Calculated properties

Crystal, Space group, System, Functional, Defect formation energy [eV]
L21 Pd2MnAl, -, "neutral aluminum vacancy defect (Vac_Al), Al-rich", r²SCAN, 2.67
double perovskite Ba2MnWO6, Fm-3m, "neutral W vacancy, W-rich", r2SCANh, 7.15
BiScS3, R3c, "neutral Bi vacancy, Bi-rich", r²SCAN, 3.67
KAuI3, "P21/c, No. 14", "neutral iodine vacancy defect (Vac_I), I-rich", r2SCAN+rVV10, 0.96
CuNi9O10, "P-1, No. 2", "neutral oxygen vacancy defect (Vac_O), O-rich", r²SCAN, 3.56
Hf4NbC5, "R-3m, No. 166", "neutral carbon vacancy defect (Vac_C), C-rich", r²SCAN, 0.72
delafossite copper indium oxide, -, "neutral oxygen vacancy defect (Vac_O), O-rich", HSE, 4.00
LiGeSbTe3, "P1, No. 1", "neutral tellurium vacancy defect (Vac_Te), Te-rich", r2SCAN+rVV10, 1.77
Sc5Pd2Bi, "I4/mcm, No. 140", "neutral palladium vacancy defect (Vac_Pd), Pd-rich", r²SCAN, 2.69
UNi4Pt, F-43m, "neutral Ni vacancy, Ni-rich", r²SCAN, 1.37
AgPtAsS2, "Cmc21, No. 36", "neutral sulfur vacancy defect (Vac_S), S-rich", r²SCAN, 1.56
Y3Rh7Ge4, C2/m, "neutral Y vacancy, Y-rich", r²SCAN, 4.08
AgCuCdSiS4, "Pc, No. 7", "neutral sulfur vacancy defect (Vac_S), S-rich", r²SCAN, 2.53
SbAsSe3, "P21/c, No. 14", "neutral selenium vacancy defect (Vac_Se), Se-rich", r²SCAN, 0.98
CsGaBi, "P4/nmm, No. 129", "neutral bismuth vacancy defect (Vac_Bi), Bi-rich", r2SCAN+rVV10, 1.66
sodium thioarsenite, "P213, No. 198", "neutral sulfur vacancy defect (Vac_S), S-rich", r²SCAN, 2.29
ordered Cd0.25Zn0.75Se, "I-42m, No. 121", "neutral cadmium vacancy defect (Vac_Cd), Cd-rich", r2SCAN+rVV10, 3.60
Ca4Al2N, "I41/amd, No. 141", "neutral nitrogen vacancy defect (Vac_N), N-rich", r²SCAN, 3.20
CuAu8, "I4/mmm, No. 139", "neutral copper vacancy defect (Vac_Cu), Cu-rich", r²SCAN, 0.40
SrGeO3, P-1, "neutral O vacancy, O-rich", r²SCAN, 3.51
Ba2Ti11O24, P1, "neutral O vacancy, O-rich", r²SCAN, 4.74
ordered Mg0.25Cd0.75Te, "P-43m, No. 215", "neutral cadmium vacancy defect (Vac_Cd), Cd-rich", r2SCAN+rVV10, 3.14
LiAg3O2, "Ibam, No. 72", "neutral oxygen vacancy defect (Vac_O), O-rich", r²SCAN, 1.94
MgSb2Te4, "R-3m, No. 166", "neutral tellurium vacancy defect (Vac_Te), Te-rich", r2SCAN+rVV10, 1.84